Calculated properties

compound  symmetry  system  functional  theoretical smallest direct gap [eV]
CsNa₂Sc₃Se₆  No. 8  -  HSE06  2.785
Na₂TaBiO₆  No. 146  -  HSE06  3.209
BAsO₄  No. 216  using the BNbO₄ cell parameters  PBEsol  1.433
Ga₃BP₃Sb  No. 38  -  HSE06  1.546
CdZn₃GeO₆  No. 160  using the CdZn₃SnO₆ cell parameters  PBEsol0+SOC  1.985
BeZn₄SeTe₄  No. 44  -  HSE06  2.348
KAg₂RhF₆  No. 148  using the RbAg₂RhF₆ cell parameters  HSE06  3.950
Ba₂AuAs  No. 225  -  r2SCAN+SOC  1.048